Calculations on Cd2O4Zr (Imma) with LDA yield a directional harmonic mean hole mass ⟨1/m_h*⟩⁻¹ of 1.437 m_0. With PBEsol+U+SOC, we obtain for CaCu2Se4Si (I-42m) a directional harmonic mean hole mass ⟨1/m_h*⟩⁻¹ of 0.638 m_0. Calculations on InLuN4Sc2 (Pmmm) with r2SCAN yield a directional harmonic mean hole mass ⟨1/m_h*⟩⁻¹ of 0.549 m_0. With r2SCAN+rVV10, we obtain for Ge2O3 (R-3) a directional harmonic mean hole mass ⟨1/m_h*⟩⁻¹ of 0.680 m_0. With MGGAC, we obtain for Cd2Al2S2Se3 (P-3m1) a directional harmonic mean hole mass ⟨1/m_h*⟩⁻¹ of 0.572 m_0. Calculations on AlAsPTl (R3m) with r2SCAN yield a directional harmonic mean hole mass ⟨1/m_h*⟩⁻¹ of 0.112 m_0. Calculations on HfN2Zn (R-3m) with PBEsol yield a directional harmonic mean hole mass ⟨1/m_h*⟩⁻¹ of 0.587 m_0, an isotropic shear modulus μ (Hill approximation) of 52.60 GPa, a polycrystalline Young's modulus (Hill) of 145.7 GPa, an elastic stiffness coefficient c11 of 451.6 GPa and an elastic stiffness coefficient c12 of 139.5 GPa. Calculations on K2S4SiZn (I-4) with r2SCAN (remark: doubtful) yield a directional harmonic mean hole mass ⟨1/m_h*⟩⁻¹ of 1.285 m_0. Calculations on CaCdC2N4 (R-3m) (1 + 1 superlattice) with PBEsol yield a directional harmonic mean hole mass ⟨1/m_h*⟩⁻¹ of 0.859 m_0, an isotropic shear modulus μ (Hill approximation) of 21.41 GPa, a polycrystalline Young's modulus (Hill) of 59.27 GPa, an elastic stiffness coefficient c11 of 109.1 GPa, an elastic stiffness coefficient c12 of 49.95 GPa and an elastic stiffness coefficient c13 of 68.25 GPa. Calculations on Ba2F6Pb (Immm) with PBEsol yield a directional harmonic mean hole mass ⟨1/m_h*⟩⁻¹ of 2.998 m_0, an isotropic shear modulus μ (Hill approximation) of 24.68 GPa, a polycrystalline Young's modulus (Hill) of 65.85 GPa, an isotropic Poisson ratio (VRH) of 0.334 and an aggregate compressional wave velocity V_P of 4.086 km s⁻¹. With MS-B86bl, we obtain for Ba2CaSrTe4 (I4/mmm) a directional harmonic mean hole mass ⟨1/m_h*⟩⁻¹ of 0.411 m_0 and a mixing enthalpy with respect to P4/mmm BaSrTe2 and P4/mmm BaCaTe2 of -0.400 meV/atom. Calculations on BaSrCdSb2 (Cm) with r2SCAN yield a directional harmonic mean hole mass ⟨1/m_h*⟩⁻¹ of 0.270 m_0, a highest Γ-point phonon frequency of the simulation cell of 141.2 1/cm and a mixing enthalpy with respect to Cmc21 Ba2CdSb2 and Cmc21 Sr2CdSb2 of 5.379 meV/atom.